First-principles data

* (101) surface of α-cristobalite SiO2 with a single-silanol density of 4.9 nm⁻², etch step (*CH2)SiF(CH3)2 + H2O(g) → *CH3 + SiF(CH3)2(OH)(g) (H2O breaking the last Si-C back bond), 1.63 nm² supercell: transition-state theory on HSE06-D3(BJ)//r²SCAN+rVV10 (remark: r2SCAN+rVV10 missed its lab check on barriers) log10 of the rate of crossing the barrier in s⁻¹ (from the gas at 1 Torr, per free site, 25 °C) -25.6, log10 of the rate of crossing the barrier in s⁻¹ (from the gas at 1 Torr, per free site, 250 °C) -13.6, log10 of the rate of crossing the barrier in s⁻¹ (from the gas at 1 Torr, per free site, 600 °C) -7.1, log10 of the rate constant of crossing the barrier in s⁻¹ (from the adsorbed state, 25 °C) -24.3, log10 of the rate constant of crossing the barrier in s⁻¹ (from the adsorbed state, 250 °C) -8.3, log10 of the rate constant of crossing the barrier in s⁻¹ (from the adsorbed state, 600 °C) 0.2